Calculated properties

We ran r2SCAN+rVV10 on the etch step (*Si)GeF3 → *SiF + GeF2(g) (GeF2 leaving) on H-Si(111) surface with each top Si atom singly terminated (1.15 nm² cell) and found that its length of the new Si-F bond in the product is 1.62 Å.
We ran r2SCAN+rVV10 on the etch step (*O)3SiF + HF(g) + NH3(g) → (*O)2SiF2 + *OH + NH3(g) (HF breaking the Si-O back bond, with NH3 as the proton's relay; once the site has reacted with 1 HF) on α-quartz SiO$_2$(0001) (bare, siloxane-bridged surface, no silanols) (1.44 nm² cell) and found that its length of the new Si-F bond in the product is 1.57 Å and its length of the new O-H bond in the product is 0.97 Å.
We ran r2SCAN+rVV10 on the etch step (*N)2SiF2 + SF4(g) → (*N)SiF3 + *N(SF3) (SF4 breaking the Si-N back bond; once the site has reacted with 1 HF; the site also has a dative bond to *NH2) on β-phase Si$_3$N$_4$ (0001) surface functionalized with NH$_2$ at 6.0 groups/nm² and NH at 6.0 groups/nm² (1.50 nm² cell) and found that its length of the new Si-F bond in the product is 1.67 Å and its length of the new N-S bond in the product is 1.77 Å.